DFT results

Sc3AlO6 in R3 was studied in DFT-LDA (remark: doubtful), where its directional harmonic mean hole mass ⟨1/mh*⟩⁻¹ equals 1.287 mₑ.